PBE0-D3(BJ) on r²SCAN+rVV10 geometries run on densified glassy SiO2, one CH4 molecule, at one cell's bottleneck, in a ring of 7 Si and 7 O atoms, centred 1.84 Å from the nearest atom of the undisturbed glass, closest contact H to O 1.82 Å (remark: not checked against measurements; the glass is a bond-switching model) finished: overall permeation barrier along the optimal minimum-energy path (MEP) through the glass, referenced to the isolated gas species = 2.93 eV, diffusion activation energy ED (maximum along the most favourable pathway through the glass, measured from the most stable site) = 2.87 eV